First-principles data

Cr2P in P-62m; r2SCAN; energy of formation: -0.4 eV per atom
orthorhombic intermetallic Sr6Al2Bi in Immm, #71; r2SCAN; energy of formation: -0.4 eV per atom
ZnMgSi$_2$O$_6$ in C2/c, monoclinic; r2SCAN; energy of formation: -2.8 eV per atom
PdAg$_3$F$_8$ in C222, orthorhombic; r2SCAN; energy of formation: -1.3 eV per atom
InVHfC in P$\bar{6}$m2, hexagonal; r2SCAN; energy of formation: -0.6 eV per atom
AcLi$_3$P$_2$ in P$\bar{3}$m1, trigonal; r2SCAN; energy of formation: -1.1 eV per atom
Sn$_2$Cu$_2$Ce in P4/nmm, tetragonal; r2SCAN; energy of formation: -0.4 eV per atom
FeCaP$_2$O$_7$ in P2$_1$/c, monoclinic; r2SCAN+U; energy of formation: -2.7 eV per atom